DFT results

A neutral fluorine-site vacancy (V_F) (4-fold site) in orthorhombic AgF8GaNi2 in Cmmm (supercell of 24 atoms) was studied in r2SCAN+rVV10, where its total spin magnetic moment of the cell equals 7 μB and its largest on-site spin moment equals 1.757 μB.
Within PBEsol, Rh substituting for Ga in zinc-blende GaSb in F-43m (1 in 16) (remark: doubtful: the moment doesn't fit the electron count, so bands are partly filled on this k-mesh) is found to have a total spin magnetic moment of the cell of 0.664 μB and a largest on-site spin moment of 0.169 μB.